Simulation summary

| Formula | Space group | Case | Theory | Result |
|---|---|---|---|---|
| VNiSi | Pnma | (210) surface | r2SCAN | DFT-r2SCAN adsorption energy of atomic oxygen -1.52 eV; DFT-r2SCAN adsorption energy of atomic carbon 2.30 eV; r2SCAN adsorption energy of C relative to that of O 3.819 eV |
| CsFe₂S₃ | Cmcm | (110) slab, slab: large | r2SCAN | DFT-r2SCAN adsorption energy of atomic oxygen 1.907 eV |
| NaTaSe₂ | P6₃/mmc | (0001) slab | r2SCAN | DFT-r2SCAN adsorption energy of atomic oxygen 1.282 eV |
| Pt₂Te₃ | R-3m | (0001) slab | r2SCAN | DFT-r2SCAN adsorption energy of atomic oxygen 2.437 eV; E_ads of OOH (r2SCAN) 4.67 eV; E_ads(O) − E_ads(OOH) (r²SCAN) -2.24 eV |
| Pt₅PbSi | P4/mmm | (112) slab, slab: large | r2SCAN | DFT-r2SCAN adsorption energy of atomic oxygen 0.14 eV |
| CoNi | R-3m | (0001) slab | r2SCAN | DFT-r2SCAN adsorption energy of atomic oxygen -0.39 eV; DFT-r2SCAN adsorption energy of atomic carbon 2.29 eV; r2SCAN adsorption energy of C relative to that of O 2.682 eV |
| La₃Cu₄Sb₄ | Immm | (107) slab, slab: large | r2SCAN | DFT-r2SCAN adsorption energy of atomic oxygen -1.919 eV |
| Nd₂Mn₃CuGe₄ | P-4m2 | (001) slab | r2SCAN | DFT-r2SCAN adsorption energy of atomic oxygen -1.27 eV; DFT-r2SCAN adsorption energy of atomic nitrogen -0.36 eV; r2SCAN adsorption energy of N relative to that of O 0.912 eV |
| YZrFe₄ | F-43m | (111) slab | r2SCAN | DFT-r2SCAN adsorption energy of atomic oxygen -2.84 eV; DFT-r2SCAN adsorption energy of atomic carbon 1.21 eV; r2SCAN adsorption energy of C relative to that of O 4.049 eV |
| Fe₃CoAl₄ | P4/mmm | (104) slab | r2SCAN | DFT-r2SCAN adsorption energy of atomic oxygen -1.51 eV; DFT-r2SCAN adsorption energy of atomic carbon 1.89 eV; r2SCAN adsorption energy of C relative to that of O 3.403 eV |
| Sr₃Ni₇N₄ | Immm | (001) slab | r2SCAN | DFT-r2SCAN adsorption energy of atomic oxygen -0.59 eV; DFT-r2SCAN adsorption energy of atomic carbon 2.91 eV; r2SCAN adsorption energy of C relative to that of O 3.496 eV |
| Fe₃Ni₃B₂ | P2₁ | (10-3) slab, slab: large | r2SCAN | DFT-r2SCAN adsorption energy of atomic oxygen -1.044 eV |
| ScNi₂Ge | P6₃/mmc | (11-20) slab | r2SCAN | DFT-r2SCAN adsorption energy of atomic oxygen -1.955 eV |
| TaPd₇ | I4/mmm | (114) slab, slab: large | r2SCAN | DFT-r2SCAN adsorption energy of atomic oxygen -0.89 eV; E_ads of CO (r2SCAN) -1.94 eV; E_ads(O) − E_ads(CO) (r²SCAN) 1.053 eV |
| Ti₅Ge | Cmmm | (010) slab | r2SCAN | DFT-r2SCAN adsorption energy of atomic oxygen -3.674 eV |
| Nb₂TcOs | Fm-3m | (110) slab | r2SCAN | DFT-r2SCAN adsorption energy of atomic oxygen -2.574 eV |
| Fe₄GaAl₃ | Pmmm | (001) slab | r2SCAN | DFT-r2SCAN adsorption energy of atomic oxygen -1.10 eV; DFT-r2SCAN adsorption energy of atomic nitrogen -1.13 eV; r2SCAN adsorption energy of N relative to that of O -0.029 eV |
| Co₂Ge | Pnma | (210) slab | r2SCAN | DFT-r2SCAN adsorption energy of atomic oxygen 0.12 eV; DFT-r2SCAN adsorption energy of atomic nitrogen -0.09 eV; r2SCAN adsorption energy of N relative to that of O -0.215 eV |
| MnFe₄Ga | P-1 | (010) slab | r2SCAN | DFT-r2SCAN adsorption energy of atomic oxygen -1.07 eV; DFT-r2SCAN adsorption energy of atomic carbon 1.72 eV; r2SCAN adsorption energy of C relative to that of O 2.788 eV |
| Nd₃Pt₂ | R-3 | (10-11) slab | r2SCAN | DFT-r2SCAN adsorption energy of atomic oxygen -3.21 eV; E_ads of CO (r2SCAN) -2.51 eV; E_ads(O) − E_ads(CO) (r²SCAN) -0.70 eV |
| Sc5Si3 | P63/mcm | (0001) surface | r2SCAN | DFT-r2SCAN adsorption energy of atomic oxygen -3.375 eV |
| HoTiGe | P4/nmm | (001) slab, slab: large | r2SCAN | DFT-r2SCAN adsorption energy of atomic oxygen -1.608 eV |
| CsCl-type YIn | - | (110) slab | r2SCAN | DFT-r2SCAN adsorption energy of atomic oxygen -2.637 eV |
| D019 Fe₃Ga | P6₃/mmc | (10-10) slab | r2SCAN | DFT-r2SCAN adsorption energy of atomic oxygen -0.608 eV |